Formula, System, Theory, Remark, Bond length of the newly formed C–Al bond in the product state [Å]
α-AlF3(01-12) at its sixfold-coordinated site, "ligand transfer F* + Al(CH3)3 → CH3* + AlF(CH3)2, which hands CH3 to a top Al atom (originally bonded to 6 F), surface area of 1.92 nm² per cell", r2SCAN+rVV10, -, 1.95
"fluorinated α-Al2O3(0001), θ(F) = 10.2 nm⁻²", "ligand transfer F* + Si(CH3)4 → CH3* + SiF(CH3)3, which hands CH3 to a top Al atom (originally bonded to 2 O and 2 F), surface area of 1.37 nm² per cell", r2SCAN+rVV10, the starting site has a lower form, 1.91